Computed values

Formula  Space group  Case  Theory  Result
Pb3HfZr2S9  P3m1  -  PBEsol  conduction-band effective mass 1.10 mₑ
InN₂Sc  Pna2₁  -  PET-MAD-S 1.6+D3(BJ) (machine-learned potential)  G_H 45.93 GPa; Young's modulus E in the Hill approximation 123.6 GPa; ΔE (vs. R3̄m phase) 90.82 meV/atom; Poisson's ratio from the Hill-averaged bulk and shear moduli 0.346; longitudinal sound velocity v_l (polycrystalline) 6.087 km/s; polycrystalline transverse sound velocity 2.955 km/s
In2AlP2Sb  I-4m2  +1.5% biaxial strain in the (001) plane  PBE  strain energy 2.959 meV/atom; mean biaxial stress (tension positive) 1.165 GPa
Pb₆S₅Se  P3̄m1  -  PBE  formation energy -0.55 eV/atom
3C-silicon carbide  F4̄3m  under biaxial strain of +2.25% in the (110) plane  PBE  strain energy 17.11 meV/atom; mean biaxial stress (tension positive) 11.37 GPa
TiTaMo4  Amm2  +0.8% uniaxial strain along [001]  EAM (force field)  strain energy 0.847 meV/atom; uniaxial stress (tension positive) 2.093 GPa
Ba2ZnN2  I4/mmm  -  PBEsol  lowest zone-center optical phonon frequency (negative if imaginary) 76.41 cm-1
PbSc2B2S7  R32  -  vdW-DF-cx  conduction-band effective mass 2.41 mₑ